Simulation summary

Compound, Space group, Method, Result
cubic Ir4Rh4Zn4AlIn3, P-43m, PBEsol, mixing energy relative to IrRhZnAl and IrRhZnIn in the P-43m structure 30.86 meV per atom; ν (Hill average) 0.319; v_L (polycrystal) 4.974 km/s; v_t (polycrystal) 2.567 km/s; θ_D from elastic constants 351.2 K
tetragonal Ir4Rh4Zn4Al3In, P-42m, HSE06, mixing energy relative to IrRhZnAl and IrRhZnIn in the P-43m structure 16.88 meV per atom